First-principles data

HSE06 hybrid DFT predicts that CdSr₂PtO₅ (Immm) has a calculated band gap of 1.1 eV. r2SCAN meta-GGA predicts that InAl₅As₅Sb (Cm) (+0.8% axial strain in the [010] direction) has a calculated band gap of 1.4 eV.